When a free-standing (010) film of 6 cation layers cut from polar orthorhombic (Pca21) ZrO2 (polar axis c, with 1 NH3 taken up on each face per 27 Å² cell) is calculated with HSE06 on r²SCAN+rVV10 geometries (remark: not checked against measurements; sensitive to the arrangement of H), the magnitude of the difference between its faces' vacuum levels is 0.00 eV and the change in ionisation energy from the bare film (from the bulk band edge, mean of both faces) is -2.03 eV.